- MgF<sub>2</sub> (110) with an Ir (001) overlayer: r2SCAN+rVV10 with HSE06 band edges E<sub>c</sub> − E<sub>F</sub> at the interface 3.56 eV
- MoP (10-11) (P-6m2) on top of AlInAs<sub>2</sub> (100) (P-4m2) [zincblende (110)]: r2SCAN+rVV10 shortest interfacial contact distance 2.49 Å, interface dipole -0.443 eV
- Ba<sub>2</sub>Nb<sub>5</sub>O<sub>9</sub> (001) (P4/mmm) on top of CuAl<sub>2</sub> (110) (I4/mcm): r2SCAN+rVV10 work per unit area to separate the interface into two free surfaces 1.37 J/m2, shortest interfacial contact distance 1.89 Å, contact potential difference -2.31 eV
- BeO (11−20) with an Al (001) overlayer: r2SCAN+rVV10 with HSE06 band edges E<sub>c</sub> − E<sub>F</sub> at the interface 4.55 eV
- wurtzite-derived BeSiN<sub>2</sub>, partner: Ag(111): r2SCAN W<sub>adh</sub> with Ag(111) (DFT, r²SCAN) 0.66 J/m2, ratio of work of adhesion to work of cohesion for the interface with Ag(111) (DFT-r2SCAN) 0.36, r2SCAN interface energy with Ag(111) 2.82 J/m2
- PtO2 on MgAl2S4: r2SCAN+rVV10 E<sub>b</sub> 15.0 meV/Å², interlayer distance 3.04 Å, interface dipole 0.148 eV
- Au (111) (Fm-3m)/NiWO<sub>4</sub> (010) (P2/c): r2SCAN+rVV10 with HSE06 band edges (remark: this method failed a lab check: a barrier's change between two metals on one substrate) E<sub>c</sub> − E<sub>F</sub> at the interface 1.44 eV, E<sub>F</sub> − E<sub>v</sub> at the interface 2.44 eV
- Zn<sub>x</sub>Cd<sub>1−x</sub>S (x = 0.5)–In<sub>x</sub>Al<sub>1−x</sub>P (x = 0.375) heterointerface, coherently strained to (110)-oriented GaAs: HSE06 + SOC (remark: this method failed a lab check: barrier for electrons) E<sub>c</sub>(In<sub>0.375</sub>Al<sub>0.625</sub>P) - E<sub>c</sub>(Zn<sub>0.5</sub>Cd<sub>0.5</sub>S) 0.423 eV
- Nb<sub>4</sub>O<sub>5</sub> (101) (P4<sub>2</sub>/nmc)/PbI<sub>2</sub> (0001) (P6<sub>3</sub>mc) [4H polytype]: r2SCAN+rVV10 with HSE06 band edges (remark: this method failed a lab check: a barrier's change between two metals on one substrate) E<sub>c</sub> − E<sub>F</sub> at the interface -0.276 eV, E<sub>F</sub> − E<sub>v</sub> at the interface 2.47 eV
- ScTi<sub>14</sub>Re<sub>5</sub>OsB<sub>18</sub> (Amm2): PBEsol shear modulus G 183 GPa, tensile modulus 443 GPa
- KBr (110) (Fm-3m) on a SiGe (110) (F-43m) substrate: r2SCAN+rVV10 with HSE06 band edges E<sub>v</sub>(KBr) - E<sub>v</sub>(SiGe) -4.29 eV, E<sub>c</sub>(KBr) - E<sub>c</sub>(SiGe) 0.218 eV
- Ni<sub>3</sub>CuBe<sub>2</sub>Zn (I4mm), partner: GaN(10-10): r2SCAN work of adhesion to the (10−10) face of GaN calculated with the r²SCAN meta-GGA 1.63 J/m2, wetting ratio on GaN(10−10) (r2SCAN) 0.54